Q: What does HSE06 give for Co on Hf's site in monoclinic HfO2 in P21/c (charge +2, spin 3/2, about C1 symmetry, nucleus: O with 1 Co at 1.84 Å and 2 Hf at 2.11 to 2.15 Å, 1.84 Å from the atom with the most spin) (remark: a lower, rearranged state exists; the ground state is unsure)?
A: The net p spin on the atom (in its PAW sphere) is 0.018 electrons.

Task: estimate the rev-vdW-DF2 result for Mo(C₅H₅)(CO)₃H (solid) (molecular crystal, space group P21/c, 4 formula units per primitive cell).
Answer: mean Mo-C bond length 2.215 Å, shortest intermolecular O-H contact 2.36 Å, shortest intermolecular C-H contact 2.72 Å, shortest intermolecular O-C contact 3.25 Å and shortest intermolecular Mo-O contact 4.23 Å